DFT results

formula  case  method  remark  result
low-density amorphous InGaZnO4 (5.24 g/cm³)  In atom (neighbours O at 2.08, 2.09, 2.21, 2.23, 2.29 and 2.56 Å; nearest metal Zn at 2.84 Å; 5.76 Å from the defect) at an O vacancy (charge +1; the missing O was bonded to 1 In, 1 Ga and 1 Zn; nearest metals In at 2.3 Å, Zn at 2.6 Å, Zn at 2.8 Å, Ga at 2.9 Å and In at 3.1 Å)  LAK on r2SCAN geometries  not checked against measurements; a learned potential made the glass; it may ionize in a larger cell; the isotropic part lacks core polarization; this form is never the stable one in HSE06  A_iso(¹¹⁵In) 66.1 MHz; smallest-magnitude principal value of the ¹¹⁵In hyperfine tensor 65.6 MHz; middle eigenvalue of the In-115 hyperfine matrix (ordered by magnitude) 65.7 MHz; ¹¹⁵In HFCC (largest-magnitude principal component) 66.9 MHz
α-quartz silicon(IV) oxide  O–Hf complex (O_i–Hf_Si), charge -1, spin 1/2, about C1 symmetry, nucleus: Si with 5 O at 1.65 to 1.79 Å, 1.79 Å from the atom with the most spin  r2SCAN on HSE06 geometries  -  integrated spin magnetization in the atom's Voronoi volume -0.012 electrons